Relaxed structures from a DFT study of interstitial H in amorphous In-Ge oxide (In:Ge = 5:1)

They can include metastable forms and reference structures, such as a clean host or a free molecule. Learned potentials proposed many of the starting structures, and made any amorphous part.

A periodic cell (Ge10HIn50O95, charge -1), relaxed in HSE06:
156
Lattice="12.7731 0 0 0 12.7731 0 0 0 12.7731" pbc="T T T"
In 4.213 1.984 0.049
O 1.663 6.598 0.047
In 1.226 0.529 0.105
O 4.189 4.206 0.255
O 4.733 6.63 0.303
O 3.265 9.342 0.327
O 6.082 1.017 0.482
O 0.573 4.093 0.541
In 9.305 5.068 0.646
O 6.131 8.915 0.609
O 12.113 1.111 0.801
O 11.044 6.262 0.839
Ge 4.505 8.244 0.834
O 0.917 11.269 0.812
O 10.142 3.256 1.031
O 7.398 3.853 1.078
In 9.14 11.101 1.086
In 8.533 1.981 1.37
In 0.337 6.041 1.546
O 9.415 8.922 1.469
In 2.97 11.138 1.525
In 7.755 7.705 1.731
In 12.048 3.089 1.763
O 9.548 0.25 1.869
O 7.33 11.202 2.122
O 1.945 0.783 2.205
O 4.195 2.443 2.178
O 11.043 10.804 2.306
In 6.218 0.19 2.385
In 3.732 4.642 2.355
In 0.222 10.019 2.408
O 0.644 7.946 2.534
O 8.555 5.936 2.558
O 4.151 8.096 2.556
O 4.429 11.905 2.705
O 2.329 6.124 2.76
In 11.345 0.135 2.868
O 5.493 5.47 3.099
Ge 2.355 7.938 3.127
O 2.245 9.798 3.066
H 1.076 12.599 3.116
Ge 2.859 1.877 3.18
O 7.323 1.853 3.18
In 7.298 4.205 3.21
O 12.19 4.925 3.167
O 11.98 2.028 3.492
O 2.185 3.489 3.493
O 6.999 8.356 3.494
O 0.425 11.975 3.536
O 9.353 3.734 3.74
In 10.311 9.435 3.712
In 10.186 5.623 3.896
In 7.063 10.403 4.021
In 5.304 7.368 4.199
O 10.746 7.534 4.241
O 6.333 12.427 4.57
O 3.483 1.212 4.672
O 12.242 9.673 4.712
O 8.998 10.613 4.683
In 0.743 4.463 4.802
O 3.038 7.742 4.837
In 4.294 11.917 4.768
In 10.499 2.551 4.939
O 10.455 0.436 4.969
O 5.191 9.776 5.022
O 6.662 3.641 5.092
In 7.207 1.5 5.442
O 0.669 6.505 5.554
In 0.758 11.059 5.597
O 9.223 5.853 5.829
O 6.345 6.495 5.783
O 11.846 3.768 5.928
O 2.755 11.241 5.869
In 11.812 7.957 6.018
O 4.249 4.492 6.184
Ge 5.935 4.808 6.178
Ge 11.673 12.734 6.178
Ge 2.004 7.425 6.262
In 3.691 2.421 6.464
O 8.933 2.593 6.478
O 1.812 3.595 6.486
O 7.359 9.454 6.482
In 8.225 7.507 6.638
Ge 5.638 9.746 6.745
O 5.597 1.496 6.817
O 1.025 8.811 6.833
O 9.973 8.774 6.8
In 9.01 10.811 6.825
O 8.088 0.01 7.117
O 5.219 11.358 7.308
O 10.86 11.599 7.29
In 8.904 4.606 7.406
O 11.625 1.249 7.505
O 2.584 1.106 7.599
In 0.086 3.01 7.611
O 2.883 6.802 7.59
O 6.779 4.515 7.696
O 5.211 8.383 7.67
In 3.03 11.876 7.852
O 0.894 11.459 8.04
O 11.545 7.234 8.119
In 9.289 1.476 8.238
In 2.63 4.86 8.165
O 0.527 5.121 8.185
In 6.296 0.178 8.286
O 8.59 6.535 8.478
O 3.992 3.337 8.629
O 10.142 3.604 8.793
In 1.054 9.545 8.928
O 8.86 10.177 8.883
In 10.307 8.711 9.011
O 3.147 10.049 8.991
In 11.994 12.262 9.047
O 7.395 2.006 9.241
Ge 12.615 6.348 9.174
O 0.883 2.505 9.44
In 5.944 3.557 9.394
In 2.869 1.821 9.629
In 4.571 8.551 9.56
O 3.892 12.762 9.646
O 11.801 10.141 9.723
O 10.128 0.318 9.778
O 0.718 7.664 9.907
O 6.987 12.228 10.106
O 2.267 4.733 10.344
Ge 10.561 4.152 10.416
O 11.862 5.379 10.46
In 8.007 6.577 10.498
O 6.604 8.173 10.543
In 8.902 11.437 10.455
O 6.322 5.175 10.651
O 3.391 7.569 10.837
O 9.721 7.875 10.849
O 5.21 2.32 10.983
O 1.515 10.239 11
O 5.103 10.15 11.022
In 3.374 11.249 10.952
O 12.672 12.75 11.072
O 11.44 2.878 11.201
O 9.203 4.829 11.23
In 6.912 1.146 11.283
In 0.753 3.591 11.272
Ge 6.544 9.477 11.704
O 2.281 2.052 11.804
In 3.243 5.726 11.795
In 1.595 8.336 11.823
In 12.359 10.781 11.808
In 10.802 0.943 11.883
O 7.955 10.389 12.047
O 10.34 11.502 12.114
O 8.755 1.31 12.151
In 6.156 5.048 12.701
In 10.596 8.012 12.681
O 12.412 8.934 12.737
O 3.266 12.466 12.658
O 7.785 6.514 12.769

A periodic cell (Ge10HIn50O95, charge -1), relaxed in r2SCAN:
156
Lattice="12.7731 0 0 0 12.7731 0 0 0 12.7731" pbc="T T T"
O 7.828 6.52 0.004
In 4.11 2.076 0.101
O 12.311 8.843 0.072
O 3.109 12.474 0.083
O 4.767 6.782 0.249
In 6.139 5.105 0.297
O 1.863 6.685 0.339
O 5.951 1.106 0.387
O 0.488 4.143 0.389
O 3.193 9.486 0.392
O 12.481 1.199 0.532
O 4.138 4.194 0.473
In 9.335 4.918 0.537
O 10.275 3.04 0.685
O 6.069 9.018 0.696
O 10.99 6.209 0.832
O 7.597 3.684 0.935
Ge 4.419 8.345 0.893
O 0.528 11.339 1.018
In 9.213 11.145 1.109
O 9.315 9.01 1.286
In 8.696 1.796 1.373
In 0.271 5.933 1.445
O 10.088 0.25 1.587
In 12.106 3.022 1.679
In 7.764 7.716 1.769
In 2.648 11.309 1.831
O 7.412 11.606 2.049
In 12.754 9.54 2.113
O 4.175 1.948 2.29
In 5.937 0.395 2.365
In 12.115 12.729 2.441
O 5.766 5.223 2.531
O 8.59 5.927 2.472
O 3.995 8.023 2.6
O 11.134 10.723 2.614
O 1.731 0.341 2.704
In 3.852 4.495 2.722
O 0.562 7.632 2.656
O 4.414 11.726 2.852
O 7.434 1.879 3.145
In 7.493 4.114 3.106
O 12.259 4.84 3.121
O 1.904 9.696 3.097
O 2.373 5.925 3.228
Ge 2.752 1.595 3.329
O 12.055 1.833 3.329
Ge 2.24 7.801 3.273
O 2.174 3.271 3.356
O 9.635 3.723 3.424
O 6.884 8.529 3.421
In 10.281 5.711 3.69
In 7.011 10.593 3.807
O 10.671 7.676 4.002
In 10.435 9.697 4.32
In 5.141 7.885 4.401
O 6.345 12.502 4.517
In 1.001 4.561 4.707
In 10.703 2.628 4.773
O 8.8 10.75 4.821
O 9.929 0.635 4.913
O 3.479 1.189 4.879
O 12.501 12.226 4.879
O 2.98 7.909 4.95
In 4.328 11.988 4.968
O 7.499 4.426 5.133
O 5.215 9.892 5.082
O 4.622 4.339 5.189
O 12.277 9.32 5.162
In 7.706 1.253 5.291
O 0.675 6.538 5.55
O 6.266 6.773 5.734
O 12.258 3.507 5.788
Ge 6.057 4.991 5.91
O 9.765 6.019 5.88
In 0.841 10.64 5.875
Ge 11.19 12.72 5.916
In 11.525 7.48 6.043
O 2.755 11.283 6.051
O 6.056 1.885 6.446
In 4.061 2.587 6.412
O 9.103 2.675 6.374
O 2.16 3.637 6.379
Ge 2.037 7.328 6.404
In 8.158 7.514 6.622
O 9.826 8.786 6.729
O 7.237 9.421 6.789
Ge 5.553 9.858 6.854
H 1.542 0.87 6.984
In 8.78 10.842 6.966
O 10.823 11.38 6.985
O 1.299 8.737 7.129
O 8.121 0.096 7.168
In 0.572 2.352 7.162
In 8.82 4.632 7.153
O 5.226 11.52 7.244
O 11.512 1.074 7.316
O 3.131 6.445 7.371
O 6.634 4.721 7.563
O 4.812 8.527 7.616
O 0.756 11.379 7.95
O 4.033 0.976 8.014
O 0.481 5.398 8.04
In 2.863 11.999 8.045
In 6.194 0.525 8.096
In 9.292 1.657 8.23
O 11.437 7.313 8.193
In 2.401 4.75 8.31
O 4.122 3.575 8.441
O 8.483 6.513 8.438
O 10.025 3.687 8.672
In 11.774 12.152 8.875
In 10.182 8.758 9.008
O 8.849 10.312 8.992
O 1.272 2.795 9.129
In 1.034 9.551 9.068
O 7.365 2.235 9.247
Ge 12.55 6.415 9.2
O 3.11 10.185 9.189
In 5.965 3.817 9.373
In 4.544 8.601 9.615
O 10.034 0.35 9.679
In 3.178 1.984 9.724
O 11.741 10.11 9.687
O 6.768 12.435 9.959
O 0.577 7.697 10.076
O 2.561 12.768 10.112
Ge 10.54 4.126 10.279
O 2.247 4.876 10.45
O 11.868 5.328 10.442
In 7.913 6.538 10.523
In 8.681 11.675 10.512
O 6.553 8.21 10.57
O 3.307 7.601 10.842
O 9.655 7.802 10.789
O 4.994 2.358 10.853
O 11.479 2.772 10.89
O 6.216 5.204 10.876
O 12.467 12.682 10.883
O 5.106 10.233 11.03
In 0.704 3.638 11.124
In 6.806 1.304 11.229
O 9.194 4.778 11.151
O 1.37 10.205 11.176
In 3.296 11.136 11.201
O 2.287 2.26 11.772
Ge 6.505 9.507 11.769
In 12.192 10.721 11.782
In 10.789 0.98 11.95
In 3.32 5.734 11.91
In 1.573 8.278 11.908
In 1.282 0.464 12.131
O 8.658 1.019 12.112
O 7.857 10.509 12.052
O 10.287 11.466 12.062
In 10.424 7.939 12.653

A periodic cell (Ge10HIn50O95, charge -1), relaxed in HSE06:
156
Lattice="12.7731 0 0 0 12.7731 0 0 0 12.7731" pbc="T T T"
O 7.812 6.525 0.03
O 12.303 8.869 0.038
In 4.112 2.082 0.091
O 3.094 12.449 0.066
In 6.136 5.103 0.303
O 1.815 6.676 0.301
O 4.742 6.763 0.266
O 5.937 1.093 0.379
O 0.479 4.138 0.39
O 3.189 9.457 0.39
O 12.407 1.191 0.508
O 4.132 4.193 0.459
In 9.33 4.944 0.556
O 10.264 3.085 0.742
O 6.058 9.004 0.68
O 10.989 6.235 0.815
Ge 4.417 8.333 0.894
O 7.601 3.701 0.953
In 9.137 11.154 1.042
O 0.539 11.379 0.964
O 9.303 9.033 1.263
In 8.718 1.814 1.374
In 0.252 5.933 1.445
O 10.019 0.201 1.621
In 12.104 3.023 1.671
In 7.78 7.721 1.782
In 2.661 11.338 1.831
In 0.048 9.559 2.031
O 7.373 11.568 2.05
O 4.174 1.958 2.269
In 5.952 0.388 2.358
In 12.055 12.726 2.391
O 5.754 5.18 2.524
O 8.603 5.938 2.487
O 0.578 7.651 2.626
O 4.003 8.014 2.602
O 11.224 10.707 2.604
O 1.739 0.372 2.673
In 3.837 4.497 2.695
O 4.399 11.775 2.862
O 1.926 9.7 3.046
O 7.447 1.866 3.139
In 7.494 4.112 3.111
O 12.255 4.846 3.122
O 2.374 5.93 3.203
Ge 2.771 1.601 3.319
O 12.011 1.81 3.29
Ge 2.249 7.797 3.253
O 2.192 3.275 3.37
O 6.862 8.543 3.4
O 9.627 3.743 3.485
In 10.268 5.712 3.734
In 7.051 10.586 3.832
O 10.665 7.667 4.053
In 10.502 9.701 4.273
In 5.14 7.903 4.407
O 6.365 12.479 4.522
In 0.998 4.557 4.713
In 10.709 2.614 4.773
O 8.854 10.704 4.81
O 3.499 1.196 4.864
O 2.963 7.903 4.933
O 12.502 12.223 4.92
O 9.94 0.641 4.953
In 4.339 11.997 4.968
O 7.483 4.428 5.128
O 5.207 9.893 5.095
O 4.625 4.339 5.224
O 12.26 9.329 5.247
In 7.707 1.248 5.3
O 0.658 6.529 5.561
O 6.265 6.779 5.729
O 12.281 3.462 5.767
Ge 6.057 5.002 5.915
O 9.739 6.024 5.915
In 0.843 10.656 5.899
Ge 11.202 12.727 5.947
O 2.758 11.306 6.046
In 11.501 7.493 6.075
O 6.055 1.858 6.438
In 4.069 2.586 6.413
O 9.097 2.672 6.393
O 2.166 3.637 6.386
Ge 2.023 7.325 6.39
In 8.144 7.516 6.674
O 7.248 9.438 6.735
O 9.813 8.767 6.802
Ge 5.568 9.861 6.856
H 1.548 0.867 6.959
In 8.805 10.826 6.955
O 10.819 11.401 7.019
O 1.326 8.741 7.129
O 8.123 0.082 7.173
In 0.597 2.346 7.165
In 8.806 4.624 7.164
O 11.532 1.075 7.338
O 5.23 11.511 7.257
O 3.118 6.449 7.354
O 6.633 4.707 7.56
O 4.884 8.528 7.656
O 4.039 0.976 8.007
O 0.77 11.379 7.959
In 2.882 11.993 8.043
In 6.194 0.52 8.09
O 0.508 5.397 8.053
In 9.27 1.657 8.238
O 11.443 7.303 8.212
In 2.421 4.753 8.307
O 4.126 3.569 8.451
O 8.449 6.494 8.462
O 9.987 3.686 8.704
In 11.791 12.161 8.871
In 10.194 8.761 9.02
O 8.843 10.299 8.982
O 1.282 2.785 9.133
In 1.042 9.551 9.056
O 7.345 2.228 9.249
Ge 12.567 6.412 9.199
O 3.11 10.174 9.181
In 5.962 3.816 9.377
In 4.541 8.605 9.629
O 10.035 0.354 9.677
In 3.176 1.97 9.722
O 11.747 10.117 9.675
O 6.782 12.447 9.954
O 0.594 7.7 10.058
O 2.586 12.758 10.085
Ge 10.541 4.143 10.289
O 11.88 5.324 10.425
O 2.264 4.848 10.456
In 7.911 6.545 10.542
In 8.674 11.66 10.471
O 6.549 8.215 10.589
O 3.319 7.581 10.838
O 9.64 7.831 10.801
O 4.988 2.342 10.853
O 11.474 2.792 10.906
O 6.25 5.18 10.885
O 12.484 12.68 10.873
O 5.086 10.231 11.037
In 0.716 3.624 11.125
In 6.802 1.295 11.233
O 9.225 4.818 11.177
O 1.369 10.195 11.161
In 3.279 11.14 11.181
In 12.184 10.726 11.746
O 2.271 2.222 11.786
Ge 6.485 9.514 11.772
In 10.774 0.971 11.87
In 3.298 5.73 11.921
In 1.59 8.276 11.88
O 7.821 10.543 12.032
O 10.273 11.477 12.03
O 8.665 1.073 12.116
In 1.256 0.448 12.188
In 10.427 7.956 12.65

A periodic cell (Ge10HIn50O95, charge -1), relaxed in r2SCAN:
156
Lattice="12.7731 0 0 0 12.7731 0 0 0 12.7731" pbc="T T T"
In 1.197 0.511 0.042
In 6.183 5.141 0.035
In 4.147 2.092 0.067
O 12.385 8.959 0.068
O 1.758 6.716 0.269
O 4.769 6.748 0.345
O 5.965 1.058 0.366
O 0.57 4.082 0.523
O 4.24 4.237 0.486
O 3.181 9.464 0.466
In 9.363 5.022 0.559
O 11.092 6.244 0.705
O 6.116 8.987 0.676
O 12.144 1.129 0.75
O 10.224 3.174 0.862
Ge 4.459 8.359 0.887
O 0.737 11.303 0.948
O 7.492 3.819 0.97
In 9.122 11.092 1.084
O 9.425 8.985 1.276
In 8.652 1.893 1.353
In 0.286 5.96 1.526
In 7.85 7.715 1.738
In 2.779 11.283 1.749
O 9.735 0.174 1.837
In 12.065 3.058 1.791
O 7.283 11.38 2.038
In 0.058 9.656 2.097
In 6.066 0.351 2.33
O 1.878 0.578 2.27
O 4.267 2.18 2.26
O 8.644 5.896 2.454
O 0.639 7.75 2.647
O 4.021 8.144 2.604
In 3.88 4.536 2.69
O 11.152 10.701 2.672
O 4.423 11.861 2.814
In 11.55 0.013 2.855
O 7.387 1.881 3.049
O 5.674 5.552 2.975
In 7.431 4.184 3.121
O 2.372 5.978 3.118
Ge 2.821 1.699 3.192
O 12.237 4.86 3.182
Ge 2.312 7.822 3.293
O 1.92 9.815 3.298
O 2.189 3.346 3.379
O 12.084 1.891 3.453
O 7.04 8.427 3.468
O 9.514 3.656 3.628
In 7.018 10.517 3.887
In 10.104 5.614 4
O 10.735 7.515 4.121
In 5.314 7.463 4.153
In 10.4 9.511 4.301
O 6.406 12.565 4.528
In 0.973 4.543 4.708
O 3.411 1.216 4.765
O 8.862 10.703 4.79
O 10.295 0.437 4.917
In 10.638 2.518 4.903
O 3.111 7.829 4.939
O 0.01 12.146 4.858
In 4.412 12.084 4.916
O 6.842 3.624 5.006
O 5.239 9.855 4.967
O 12.263 9.309 5.174
In 7.316 1.538 5.425
O 4.38 4.406 5.449
In 1.145 10.401 5.436
O 8.456 5.854 5.469
O 0.852 6.445 5.738
O 12.287 3.357 5.85
O 6.011 6.646 5.888
O 2.873 11.266 5.923
Ge 5.99 4.859 5.958
Ge 11.515 12.556 5.984
In 11.712 7.466 6.073
O 10.891 5.403 6.167
H 11.572 4.67 6.253
In 3.81 2.611 6.414
O 9.035 2.629 6.421
Ge 2.244 7.335 6.435
O 1.987 3.803 6.494
In 7.996 7.542 6.585
O 9.854 8.636 6.691
O 7.235 9.496 6.731
Ge 5.513 9.829 6.726
O 5.606 1.547 6.759
In 8.852 10.878 6.911
O 1.479 8.806 7.018
O 10.908 11.336 7.067
O 8.057 0.105 7.177
In 8.973 4.74 7.181
O 5.175 11.497 7.218
O 11.858 0.948 7.326
In 0.682 2.295 7.255
O 2.519 1.243 7.542
O 6.737 4.553 7.542
O 3.163 6.508 7.614
O 4.84 8.534 7.598
In 2.939 11.957 7.875
O 0.873 11.45 7.997
O 11.744 7.312 8.183
In 6.191 0.268 8.304
In 9.168 1.64 8.294
In 2.274 4.828 8.424
O 8.593 6.571 8.398
O 4.016 3.509 8.465
O 10.023 3.641 8.718
In 10.299 8.675 8.896
O 8.929 10.241 8.906
In 11.912 12.174 8.94
In 1.066 9.581 8.999
Ge 0.172 6.372 9.129
O 3.155 10.198 9.133
O 1.126 2.925 9.207
O 7.296 2.123 9.273
In 5.919 3.754 9.319
O 3.935 0.1 9.573
In 4.546 8.597 9.597
O 10.111 0.352 9.666
In 3.077 2.026 9.711
O 11.773 10.152 9.711
O 0.627 7.801 10.116
O 6.931 12.3 10.093
Ge 10.614 4.187 10.281
O 12.011 5.298 10.327
In 8.007 6.592 10.452
O 6.583 8.218 10.527
In 8.851 11.523 10.476
O 2.425 4.649 10.575
O 6.319 5.233 10.709
O 9.704 7.887 10.743
O 5.027 2.43 10.886
O 3.374 7.59 10.891
O 12.656 0.014 10.991
O 11.468 2.834 11.011
In 3.392 11.354 10.985
O 5.067 10.173 11.102
O 1.494 10.328 11.098
O 9.285 4.876 11.155
In 6.827 1.257 11.25
In 0.708 3.62 11.252
Ge 6.526 9.495 11.744
In 10.809 0.978 11.844
O 2.229 2.073 11.774
In 12.316 10.807 11.761
In 1.647 8.399 11.894
In 3.274 5.77 11.99
O 7.93 10.436 12.035
O 8.717 1.179 12.116
O 10.345 11.524 12.098
In 10.558 7.99 12.568
O 7.838 6.563 12.731
O 3.192 12.487 12.722

A periodic cell (Ge10HIn50O95, charge -1), relaxed in HSE06:
156
Lattice="12.7731 0 0 0 12.7731 0 0 0 12.7731" pbc="T T T"
In 1.19 0.525 0.047
In 4.15 2.08 0.046
In 6.184 5.15 0.013
O 12.375 8.982 0.048
O 1.718 6.715 0.22
O 5.952 1.03 0.373
O 4.239 4.247 0.401
O 4.749 6.737 0.376
O 0.562 4.091 0.524
O 3.18 9.46 0.478
In 9.354 5.047 0.584
O 6.103 8.986 0.646
O 12.133 1.148 0.716
O 11.082 6.265 0.731
O 10.213 3.219 0.925
Ge 4.46 8.36 0.886
O 0.767 11.31 0.924
O 7.483 3.842 0.962
In 9.1 11.085 1.05
In 8.679 1.904 1.34
O 9.414 8.992 1.253
In 0.289 5.964 1.536
In 7.856 7.728 1.741
In 2.796 11.31 1.723
O 9.713 0.147 1.825
In 12.073 3.057 1.782
In 0.097 9.678 2.055
O 7.298 11.33 2.074
O 4.203 2.279 2.208
In 6.127 0.307 2.321
O 1.895 0.604 2.26
In 3.814 4.528 2.549
O 8.606 5.902 2.48
O 0.656 7.777 2.619
O 4.04 8.157 2.605
O 11.201 10.69 2.686
O 4.422 11.916 2.788
In 11.482 0.004 2.897
O 7.395 1.878 3.002
O 5.616 5.468 2.978
O 2.384 6.002 3.015
In 7.405 4.149 3.108
Ge 2.823 1.729 3.186
O 12.25 4.853 3.181
Ge 2.329 7.828 3.26
O 1.936 9.818 3.288
O 12.028 1.883 3.429
O 2.169 3.361 3.407
O 6.969 8.408 3.437
O 9.486 3.678 3.682
In 7.032 10.484 3.925
In 10.05 5.626 4.037
In 5.314 7.324 4.099
O 10.716 7.508 4.162
In 10.454 9.513 4.298
O 6.418 12.586 4.527
O 3.463 1.246 4.734
In 0.932 4.512 4.73
O 8.886 10.652 4.792
O 10.323 0.432 4.933
In 10.621 2.517 4.909
O 3.111 7.78 4.906
O 0.007 12.118 4.86
In 4.416 12.09 4.885
O 6.837 3.616 5.005
O 5.241 9.949 4.988
O 12.271 9.298 5.223
In 1.171 10.385 5.398
In 7.292 1.544 5.462
O 8.465 5.864 5.533
O 4.394 4.401 5.591
O 0.846 6.434 5.722
O 12.272 3.326 5.859
O 6.03 6.621 5.866
O 2.859 11.323 5.901
Ge 6.013 4.84 6
Ge 11.542 12.55 5.998
In 11.701 7.453 6.091
O 10.892 5.386 6.191
H 11.563 4.654 6.264
In 3.808 2.597 6.436
O 9.029 2.612 6.443
Ge 2.236 7.324 6.408
O 1.969 3.797 6.509
In 7.99 7.545 6.634
O 9.851 8.62 6.74
O 7.244 9.505 6.698
Ge 5.526 9.851 6.733
O 5.61 1.542 6.795
In 8.872 10.862 6.911
O 1.519 8.816 6.982
O 10.908 11.346 7.073
O 8.063 0.087 7.189
In 8.982 4.738 7.217
O 11.903 0.926 7.329
In 0.685 2.299 7.277
O 5.168 11.49 7.273
O 2.518 1.244 7.529
O 6.768 4.531 7.569
O 3.138 6.523 7.609
O 4.906 8.54 7.614
In 2.932 11.957 7.866
O 0.881 11.447 8.021
O 11.76 7.317 8.191
In 6.212 0.25 8.307
In 9.146 1.639 8.313
In 2.288 4.828 8.415
O 8.576 6.562 8.425
O 4.012 3.497 8.505
O 9.998 3.638 8.755
In 10.315 8.677 8.909
O 8.941 10.237 8.905
In 11.916 12.161 8.937
In 1.078 9.574 8.972
Ge 0.186 6.363 9.118
O 3.15 10.189 9.12
O 1.134 2.91 9.222
O 7.295 2.113 9.29
In 5.921 3.737 9.333
O 3.871 0.092 9.584
In 4.548 8.616 9.59
O 10.113 0.348 9.654
In 3.064 2.015 9.715
O 11.783 10.146 9.704
O 0.673 7.798 10.08
O 6.948 12.312 10.097
Ge 10.615 4.199 10.3
O 12.012 5.299 10.309
In 8.011 6.604 10.467
O 6.587 8.229 10.534
In 8.854 11.514 10.46
O 2.391 4.692 10.566
O 6.344 5.223 10.704
O 9.71 7.9 10.754
O 5.043 2.398 10.889
O 3.412 7.62 10.914
O 12.648 0.003 10.981
O 11.467 2.853 11.035
In 3.372 11.346 10.973
O 5.065 10.193 11.081
O 1.493 10.318 11.085
O 9.309 4.909 11.183
In 6.835 1.245 11.267
In 0.713 3.632 11.254
Ge 6.512 9.51 11.734
In 12.319 10.81 11.738
In 10.818 0.969 11.811
O 2.228 2.08 11.778
In 1.651 8.403 11.871
In 3.263 5.797 11.969
O 7.902 10.468 12.026
O 8.733 1.216 12.114
O 10.338 11.52 12.077
In 10.568 7.991 12.571
O 7.829 6.573 12.746
O 3.172 12.488 12.698

A periodic cell (Ge10In50O95), relaxed in r2SCAN:
155
Lattice="12.7731 0 0 0 12.7731 0 0 0 12.7731" pbc="T T T"
In 1.194 0.532 0.021
O 12.398 8.959 -0.001
In 4.149 2.045 0.074
In 6.152 5.143 0.084
O 1.709 6.688 0.113
O 4.749 6.769 0.321
O 6.011 1.06 0.429
O 4.221 4.237 0.418
O 3.159 9.441 0.428
O 0.591 4.068 0.524
In 9.312 5.019 0.556
O 6.104 9.007 0.689
O 12.124 1.092 0.781
O 0.849 11.293 0.792
O 10.202 3.202 0.902
O 11.047 6.246 0.909
Ge 4.451 8.37 0.887
O 7.462 3.816 1.012
In 9.143 11.121 1.083
In 8.608 1.931 1.372
O 9.472 8.995 1.413
In 0.392 5.948 1.513
In 7.813 7.763 1.743
In 2.835 11.31 1.657
In 12.072 3.037 1.756
O 9.668 0.217 1.871
In 0.149 9.722 1.976
O 7.335 11.268 2.114
O 1.877 0.585 2.242
O 4.17 2.287 2.232
In 6.166 0.238 2.35
O 8.549 5.919 2.46
O 11.24 10.813 2.47
In 3.796 4.528 2.59
O 0.605 7.797 2.586
O 4.022 8.178 2.6
O 4.442 11.861 2.76
In 11.478 0.11 2.905
O 2.329 6.021 2.9
O 5.593 5.524 2.978
O 7.345 1.866 3.129
O 12.266 4.866 3.146
Ge 2.776 1.729 3.192
In 7.377 4.199 3.157
Ge 2.292 7.85 3.215
O 1.929 9.839 3.251
O 2.119 3.365 3.442
O 12.03 1.991 3.497
O 6.998 8.412 3.478
O 9.466 3.715 3.62
In 10.297 5.618 3.591
In 10.418 9.516 3.913
In 7.093 10.447 4.024
O 10.578 7.523 4.107
In 5.284 7.446 4.166
O 6.392 12.461 4.559
O 3.431 1.202 4.728
O 9.034 10.732 4.709
In 0.836 4.473 4.789
In 4.364 12.012 4.849
O 12.692 12.19 4.819
O 3.023 7.724 4.878
O 10.233 0.55 4.953
In 10.568 2.649 4.976
O 5.107 9.743 4.986
O 6.917 3.683 5.09
O 12.148 9.335 5.071
In 7.303 1.491 5.423
In 1.045 10.42 5.36
O 4.338 4.401 5.522
O 8.809 5.936 5.663
O 0.665 6.436 5.69
O 6.272 6.544 5.76
O 2.781 11.293 5.855
O 12.162 3.472 5.961
Ge 5.932 4.806 6.018
O 10.273 5.564 5.955
In 11.515 7.535 6.04
Ge 11.456 12.615 5.98
Ge 2.073 7.312 6.35
In 3.762 2.559 6.414
O 7.28 9.602 6.368
O 8.962 2.632 6.5
O 1.954 3.807 6.512
O 5.594 1.519 6.745
Ge 5.551 9.804 6.705
In 7.917 7.604 6.807
O 9.787 8.629 6.854
O 1.366 8.819 6.914
In 8.953 10.81 6.867
O 10.948 11.362 7.078
O 8.062 0.043 7.169
O 5.144 11.442 7.201
O 11.811 0.978 7.343
In 0.597 2.361 7.292
In 8.807 4.613 7.406
O 2.446 1.249 7.527
O 3.088 6.592 7.526
O 6.643 4.563 7.621
O 5.399 8.428 7.728
In 2.921 11.962 7.807
O 0.879 11.457 7.996
O 11.638 7.175 8.14
In 6.188 0.226 8.287
In 9.156 1.56 8.315
In 2.309 4.858 8.4
O 4.001 3.48 8.463
O 8.501 6.479 8.487
O 10.02 3.575 8.795
In 1.094 9.571 8.92
O 8.873 10.172 8.894
In 11.934 12.197 8.932
In 10.348 8.668 8.985
O 3.21 10.129 9.005
Ge 0.14 6.33 9.074
O 1.094 2.916 9.23
O 7.28 2.095 9.276
In 5.869 3.703 9.401
O 3.92 0.083 9.505
In 4.594 8.584 9.585
O 10.108 0.309 9.689
In 3.029 2.003 9.695
O 11.773 10.161 9.684
O 0.583 7.806 10.01
O 6.929 12.266 10.089
Ge 10.628 4.162 10.334
O 12.021 5.282 10.339
O 2.459 4.628 10.526
In 7.987 6.591 10.535
In 8.851 11.467 10.455
O 6.596 8.216 10.581
O 6.297 5.206 10.76
O 3.358 7.56 10.788
O 9.721 7.876 10.823
O 5.014 2.344 10.899
In 3.395 11.351 10.912
O 12.656 0.022 10.982
O 1.521 10.318 10.989
O 11.479 2.828 11.088
O 5.058 10.168 11.1
In 0.728 3.64 11.245
O 9.296 4.885 11.183
In 6.831 1.206 11.268
In 12.334 10.807 11.705
O 2.218 2.081 11.766
In 1.646 8.387 11.785
Ge 6.52 9.513 11.763
In 10.794 0.953 11.853
In 3.303 5.775 11.921
O 8.716 1.209 12.134
O 7.937 10.435 12.064
O 10.349 11.51 12.092
In 10.575 7.966 12.658
O 3.238 12.524 12.651
O 7.817 6.572 12.758
